First-principles data

Nb$_{16}$Co$_{16}$GaGe$_{15}$ [No. 217] by r²SCAN => E$_{f}$ -0.49 eV/atom
CsSi27Sb3 [Cmmm] by r²SCAN => E$_{f}$ -0.03 eV/atom
CaScHf$_{3}$N$_{5}$ [No. 160] by r²SCAN => E$_{f}$ -1.96 eV/atom
Ce$_{16}$Cu$_{2}$Zr$_{3}$O$_{40}$ [No. 81] by r²SCAN => E$_{f}$ -3.48 eV/atom
Cs$_{2}$NaAs [No. 63] by r²SCAN+rVV10 => E$_{f}$ -0.48 eV/atom
monoclinic LiGdGe28Te6Se24 [Pm, No. 6] by r²SCAN => E$_{f}$ -0.24 eV/atom
Y$_{2}$Ir$_{5}$B$_{2}$ [No. 166] by r²SCAN => E$_{f}$ -0.81 eV/atom
Ga$_{2}$Nb$_{3}$HS$_{6}$ [No. 165] by r²SCAN => E$_{f}$ -0.94 eV/atom
LiGdMg$_{14}$Se$_{16}$ [No. 139] by HSEsol => E$_{f}$ -1.48 eV/atom
La$_{2}$BN$_{3}$ [No. 63] by r²SCAN => E$_{f}$ -1.49 eV/atom
Sn(NO$_{3}$)$_{4}$ [No. 14] by r²SCAN+rVV10 => E$_{f}$ -0.51 eV/atom
LaNiInH$_{2}$ [No. 38] by r²SCAN => E$_{f}$ -0.49 eV/atom
Ti$_{5}$Pt$_{2}$B$_{8}$ [No. 164] by r²SCAN => E$_{f}$ -1.01 eV/atom
pyrochlore thallium iridate by r²SCAN => E$_{f}$ -0.92 eV/atom
Sc3Sb2Te [Immm] by r²SCAN+rVV10 => E$_{f}$ -1.23 eV/atom
Na$_{2}$Sc$_{4}$S$_{5}$ [No. 164] by r²SCAN+rVV10 => E$_{f}$ -1.90 eV/atom
AgPH$_{2}$S [No. 76] by r²SCAN => E$_{f}$ -0.09 eV/atom
V$_{7}$Te [No. 227] by r²SCAN => E$_{f}$ -0.05 eV/atom
ZrAsP [No. 12] by r²SCAN => E$_{f}$ -0.87 eV/atom
Mg$_{2}$RuSi$_{2}$ [No. 12] by r²SCAN => E$_{f}$ -0.37 eV/atom
Rh$_{3}$Sn$_{2}$B [No. 191] by PBEsol => E$_{f}$ -0.46 eV/atom
Ba6Sn7S20 [C2/c] by r²SCAN+rVV10 => E$_{f}$ -1.28 eV/atom
gadolinium titanium tantalate (GdTiTaO$_{6}$) [No. 14] by r²SCAN => E$_{f}$ -3.45 eV/atom
Na6MgCd8Al8P16 [P1] by r²SCAN => E$_{f}$ -0.54 eV/atom
Y$_{10}$HfN$_{12}$ [No. 8] by r²SCAN => E$_{f}$ -1.83 eV/atom
GeIrO2 [P-3] by r²SCAN => E$_{f}$ -1.04 eV/atom
Zr$_{5}$Pt$_{2}$In$_{4}$ [No. 55] by r²SCAN => E$_{f}$ -0.70 eV/atom
SnGe$_{9}$ [No. 82] by r²SCAN => E$_{f}$ 0.02 eV/atom
rhombohedral Ba8Cr7F48Th [R-3, rhombohedral] by HSE06 => E$_{f}$ -3.34 eV/atom
Cs$_{2}$NaLi$_{4}$SbTe$_{2}$ [No. 139] by HSE06+D3 => E$_{f}$ -1.05 eV/atom
PbTcO$_{3}$ [No. 227] by r²SCAN => E$_{f}$ -1.48 eV/atom
carborundum (SiC) [No. 15] by HSE06 => E$_{f}$ -0.22 eV/atom [experiment: SiC (β, cubic, F-43m): formation enthalpy = -65.3 kJ/mol (298 K)]